Simulation summary

α-aluminum oxide [R3̄c], chromium dopant on an aluminum site (Cr_Al), charge -2, spin 5/2, about C3 symmetry, nucleus: Cr with 3 O at 2.01 Å, part of the defect and with the most spin
functional: PBEsol on HSE06 geometries
remark: not checked against measurements
quadrupole coupling eQVzz/h of ⁵³Cr: -30.4 MHz

wurtzite GaN [P63mc], Cr on Ga's site, charge -1, spin 2, about C3v symmetry, nucleus: Cr with 4 N at 2.02 to 2.10 Å, part of the defect and with the most spin
functional: DD-PBE0 on HSE06 geometries
remark: not checked against measurements
quadrupole coupling eQVzz/h of ⁵³Cr: -46.1 MHz

Si (silicon), gold–chromium defect pair (Au_Si–Crᵢ), charge -1, spin 2, about Cs symmetry, nucleus: Cr with 9 Si at 2.48 to 2.80 Å and 1 Au at 2.59 Å, part of the defect and with the most spin
functional: HSE06
remark: not checked against measurements; sensitive to the k-mesh; rough, as it's sensitive to the k-mesh; the sign means little, as η is near 1
quadrupole coupling eQVzz/h of ⁵³Cr: -9.53 MHz
field-gradient asymmetry η: 0.99